First-principles data

When VAu₂ [Cmcm] (-1.5% biaxial strain in the (001) plane, other dimensions held) is calculated with PBEsol (remark: doubtful: the cells may differ in a second way, such as a distortion that only some of them made, so their differences needn't come from the stated change), the mean density of states in a window of roughly ±0.4 eV centred on E_F is 0.926 states/eV per atom.